r2SCAN meta-GGA run on CsMo3S3 in P63/m, (0001) surface, 4.4 Å film finished: valence band maximum below the vacuum level = 4.19 eV
SCAN+rVV10 run on BiAsS3(001) surface in Pnma, t_film = 19.5 Å finished: valence band maximum below the vacuum level = 5.68 eV
r2SCAN+rVV10 run on HfGeO4(010) surface in P21212, t_film = 10.0 Å finished: valence band maximum below the vacuum level = 6.78 eV
DFT-LDA run on PbInClI2 in Cmcm, nanosheet, 1L nanosheet finished: valence band maximum below the vacuum level = 5.67 eV
rMS-RPBEl run on TlLaSSe(11-20) surface in R3m, t_film = 8.6 Å finished: valence band maximum below the vacuum level = 4.39 eV
HSE06 hybrid DFT run on Zn2Hg2STe3(010) surface in Cm, t_film = 4.3 Å finished: valence band maximum below the vacuum level = 6.08 eV
HSEsol run on LaBaS2F(100) surface in P4/nmm, t_film = 8.3 Å finished: valence band maximum below the vacuum level = 5.64 eV
DFT-LDA run on SnYCsCl6(11-20) surface in P312, t_film = 3.6 Å finished: valence band maximum below the vacuum level = 6.67 eV
HSE06 hybrid DFT run on Cu2SiSe3(100) surface in Cmc21, t_film = 5.7 Å finished: valence band maximum below the vacuum level = 5.70 eV
r2SCAN meta-GGA run on dreyerite (VBiO4), (100)-oriented surface, t_film = 3.7 Å finished: valence band maximum below the vacuum level = 7.72 eV
DFT (PBEsol) run on Cd2Hg2ZnSe5 in I-4m2, (100) surface, 6.4 Å film finished: valence band maximum below the vacuum level = 5.24 eV
HSE06 hybrid DFT run on Co2NbScSb2(100) surface in Pmn21, t_film = 10.5 Å finished: valence band maximum below the vacuum level = 4.33 eV